DFT results

Sr3ZrHfTiO9 (space group Amm2)
functional: r2SCAN
first-shell Sr bond distance (max.): 2.981 Å

ScBiAl2O6 (space group No. 146), (0001) plane strained biaxially by +3%, remaining dimensions unchanged
functional: SevenNet-l3i5 (machine-learned potential)
strain-induced change in total energy: 25.26 meV per atom
half-trace of the in-plane stress tensor (compression negative): 11.80 GPa

ZrW2TaSi4 (space group No. 6)
functional: SevenNet-l3i5 (machine-learned potential)
remark: without LO-TO splitting
maximum zone-center phonon frequency (no LO-TO splitting): 461 cm-1

W2Mo2S7Se (space group No. 156), (0001) in-plane biaxial strain of -0.5%
functional: PBE+D3(BJ)
(0001) out-of-plane strain: 0.179 %